{"compound": "CaDyTe2", "space_group": "P4/mmm, #123", "method": "r2SCAN meta-GGA", "shear modulus of elasticity [GPa]": 32, "Young modulus [GPa]": 80}
{"compound": "BiAuS2", "space_group": "C2/c, #15", "method": "r2SCAN meta-GGA", "calculated minimum direct band gap [eV]": 1.34}